Calculated properties

Calculations on a (001) film of Ta$_{4}$Mo (around 8 Å thick, {100} surface in the parent cubic setting, substitutional Nb on the outermost Ta sites) with DFT-PBEsol yield a WF of 3.89 eV.
With DFT-r2SCAN, we obtain for an In$_{5}$Te$_{2}$Se$_{2}$S(11$\bar{2}$0) slab (No. 160) (4.2 Å thick film) a WF of 4.63 eV.